Calculated properties

## bare TiN(100) slab, benzaldehyde adsorbed, 1.16 nm² periodic slab model
optB88-vdW//r2SCAN+rVV10 results
remark: not checked against measurements
energy change on adsorption of the intact molecule (negative if bound): -2.06 eV

## amorphous Al2O3 surface bearing 7.2 OH groups per nm², MoO2Cl2 adsorbed on a full inhibitor layer of HCOOH (bound by HCOOH + OH* → CHO2* + H2O; 4.5 per nm²), 1.11 nm² periodic slab model
ωB97M-V//r2SCAN+rVV10 results
remark: not checked against measurements; one patch of a glass that a learned potential made; the slab has a lower form
energy change on adsorption of the intact molecule (negative if bound): -1.09 eV

## amorphous Ta2O5 surface bearing 4.7 OH groups per nm², MoO2Cl2 adsorbed on a full inhibitor layer of (dimethylamino)trimethylsilane (bound by SiMe3(NMe2) + H* → SiC3H9* + C2H7N; 3.9 per nm²), 1.27 nm² periodic slab model
r2SCAN+rVV10 results
remark: not checked against measurements; one patch of a glass that a learned potential made; the slab has a lower form
energy change on adsorption of the intact molecule (negative if bound): -0.40 eV

## W(110) (clean surface), bis(tert-butylimido)bis(dimethylamido)molybdenum adsorbed on a full inhibitor layer of butanethiol (bound by BuSH → C4H9* + S* + ½ H2; 2.7 per nm²), 1.48 nm² periodic slab model
r2SCAN+rVV10 results
remark: not checked against measurements; the inhibitors move aside, over an unknown barrier
energy change on adsorption of the intact molecule (negative if bound): -0.89 eV

## Mo(110) (clean surface), tetrakis(dimethylamido)hafnium adsorbed on a full inhibitor layer of trimethoxy(propyl)silane (bound by Si(nPr)(OMe)3 → SiC5H13O2* + CH2O* + ½ H2; 2.0 per nm²), less one molecule per cell,, 1.54 nm² periodic slab model
r2SCAN+rVV10 results
remark: not checked against measurements
energy change on adsorption of the intact molecule (negative if bound): -0.94 eV

## non-crystalline Si3N4 with 4.3 surface NH2 and 4.3 surface NH per square nanometer, tetrakis(dimethylamido)hafnium adsorbed on a full inhibitor layer of HCOOH (bound by HCOOH + NH2* → CHO2* + NH3; 4.3 per nm²), less one molecule per cell,, 1.16 nm² periodic slab model
r2SCAN+rVV10 results
remark: not checked against measurements; one patch of a glass that a learned potential made; the slab has a lower form
energy change on adsorption of the intact molecule (negative if bound): -1.12 eV

## amorphous SiO2 surface bearing 4.1 OH groups per nm², bis(2,4-dimethylpentadienyl)ruthenium adsorbed on a full inhibitor layer of bis(dimethylamino)dimethylsilane (bound by SiMe2(NMe2)2 + H* → SiC4H12N* + C2H7N; 2.1 per nm²), 1.45 nm² periodic slab model
ωB97M-V//r2SCAN+rVV10 results
remark: not checked against measurements; one patch of a glass that a learned potential made; the slab has a lower form
energy change on adsorption of the intact molecule (negative if bound): -0.99 eV

## hydroxylated m-ZrO2(-111), bridging OH coverage 4.5 nm⁻², ethanol adsorbed, 1.33 nm² periodic slab model
optB88-vdW//r2SCAN+rVV10 results
remark: not checked against measurements; includes a rearrangement of the surface
energy change on adsorption of the intact molecule (negative if bound): -1.33 eV